DFT results

[DFT-PBE] tetragonal Al4CuRu [I422], +1% uniaxial strain along [110]: average lateral strain = -0.288 %
[DFT-PBEsol] trigonal WSiC2 [P3m1], -1.5% uniaxial strain along [11-20]: average lateral strain = 0.341 %
[DFT-PBEsol] tetragonal ordered Zr0.25Ti0.75O2 [P-4m2], +0.75% uniaxial strain along [110]: average lateral strain = -0.311 %
[PBE+D3(BJ)] hexagonal ordered W0.5Mo0.5O2 [P-6m2], -0.5% uniaxial strain along [1-100]: average lateral strain = 0.117 %
[DFT-PBEsol] AgCuAl [P3m1], +1.2% uniaxial strain along [0001]: average lateral strain = -0.343 %
[rVV10] WMo3Te8 [P-6m2], +2% uniaxial strain along [1-100]: average lateral strain = -0.449 %
[DFT-PBE] tetragonal Ag3Pd3Mn2 [I4mm], -1.5% uniaxial strain along [001]: average lateral strain = 0.599 %
[DFT-PBE] monoclinic hafnium(IV) oxide, +2% uniaxial strain along [010]: average lateral strain = -0.782 %
[DFT-PBEsol] alpha-trisilicon tetranitride, -0.5% uniaxial strain along [0001]: average lateral strain = 0.116 %
[DFT-PBEsol] tetragonal CoMnSr2O6 [P4/mmm], -3% uniaxial strain along [110]: average lateral strain = 0.912 %
[DFT-PBEsol] tetragonal MoZrC2 [P4/mmm], +1.5% uniaxial strain along [001]: average lateral strain = -0.242 %
[rev-vdW-DF2] trigonal ordered W0.5Mo0.5STe [P3m1], +0.8% uniaxial strain along [1-100]: average lateral strain = -0.144 %